Compound  Space group  System  experimental value  Method  Remark  Result
NaSbTe2  R-3m  -  NaSbTe2 (cubic, Fm-3m): density = 5.24 g/cm³ (X-ray density, metastable, quenched)  r²SCAN+rVV10  -  ρ_calc 5.35 g/cm3; E_hull (compound itself excluded from the hull) -30 meV per atom; E_coh 2.77 eV per atom
Zn2GeSe4  I-42m  -  -  optB86b-vdW  -  cell volume per atom 24 Å³/atom
TlPbLuF6  F-43m  -  -  HSE06  -  calculated Eg (direct) 5.43 eV
Na3AgBr4  Pm-3m  -  -  optB86b-vdW  -  cell volume per atom 25 Å³/atom
Y2ThRh9H3  P-3m1  -  -  r2SCAN  -  ρ_calc 10.88 g/cm3; E_hull (compound itself excluded from the hull) 25 meV per atom; E_coh 5.23 eV per atom; N(EF) 0.61 per eV per atom
V2Tc2RuSi  Cmmm  -  -  PBEsol  -  magnetization M 0.0 μ_B/atom
Al3BS6  Cm  -  -  r2SCAN  -  magnetization M 0.0 μ_B/atom
B3 beryllium selenide  -  -  density = 4.32 g/cm³ (zincblende, calculated (X-ray) density), cohesive energy = 725 kJ/mol, or 3.76 eV per atom (heats of formation)  r²SCAN+rVV10  -  ρ_calc 4.26 g/cm3; E_hull (compound itself excluded from the hull) -942 meV per atom; E_coh 4.23 eV per atom
ScPtSn  Pnma  -  -  r2SCAN  -  formation energy per atom -1.0 eV per atom
Zr6CuBi2  P-62m  -  -  r2SCAN  -  magnetization M 0.0 μ_B/atom
Pb3Ti2O7  Imm2  -  -  r²SCAN+rVV10  -  magnetization M 0.0 μ_B/atom
Nb3TeCl7  P-3m1  -  -  r²SCAN+rVV10  -  ρ_calc 4.18 g/cm3; E_hull (compound itself excluded from the hull) -39 meV per atom; E_coh 4.46 eV per atom
Tb2Cd3Si3O12  Ia-3d  -  -  PBEsol  4f moments left out  magnetization M 0.0 μ_B/atom
ScGa3Al2  P-3m1  -  -  r2SCAN  -  ρ_calc 5.10 g/cm3; E_hull (compound itself excluded from the hull) 24 meV per atom; E_coh 3.61 eV per atom; N(EF) 0.39 per eV per atom
LaCuSb2  P4/nmm  wavelength: 633, thickness: 10  -  PBEsol, for the best-conducting or the mean polarisation  -  lowest plasmon energy for the most conductive or the average polarisation 14.18 eV
SrPaN2  P63/mmc  -  -  PBEsol  -  logarithmically averaged phonon energy ħω_log 22.3 meV; λep⟨(ħω)²⟩ 276 meV²
LuNiSi3  Cmmm  -  -  r2SCAN  -  formation energy per atom -0.7 eV per atom
LiAs2O3I  P321  gap: HSE06  -  the Bethe-Salpeter equation (on r²SCAN's bands)  -  S1 exciton binding energy (BSE) 0.372 eV; energy separation from S1 to the first bright excitonic state 0.000 meV; energy of the first non-dark singlet exciton relative to the lowest singlet 0.000 meV; total oscillator strength of the first bright excitonic transition 7.31 per nm³; lowest bright exciton oscillator strength for optimally polarised light 11.0 per nm³; E(S1) − E(T1) 206.1 meV
Tl2BaTe2O8  R-3m  -  -  PBE  -  hole effective mass in the heaviest direction 5.93 m₀; m*_DOS,h 10.71 m₀; energy separation between the highest and second-highest valence bands at the VBM k-point 0.08 eV; smallest energy separation to the next band among states near the valence band maximum 0.00 eV
ZrNiPt2  Cmcm  -  -  r2SCAN  -  ρ_calc 14.71 g/cm3; E_hull (compound itself excluded from the hull) 11 meV per atom; E_coh 6.35 eV per atom; N(EF) 0.25 per eV per atom
LiRhSeS  P3m1  temperature: 300, bands: hse06, carriers: holes, doping: 19  -  strained cells' stresses (r²SCAN)  -  longitudinal elastic modulus (AMSET input) 117 GPa
potassium dichloroiodate(I) (KICl2)  R-3m  gap: HSE06, wavelength: 589, thickness: 500  -  an independent-particle absorption spectrum (PBE, shifted to HSE06's gap)  -  calculated absorption onset relative to the band gap 0.72 eV; absorption coefficient at 589 nm 0.00 per μm; photovoltaic efficiency limit for an absorber thickness of 500 nm 1.4 %
Pr2PtSi3  P6/mmm  -  -  r²SCAN+rVV10  -  cell volume per atom 21 Å³/atom
Zn4PTe2I  I-4  -  -  HSE06  -  calculated Eg (direct) 2.48 eV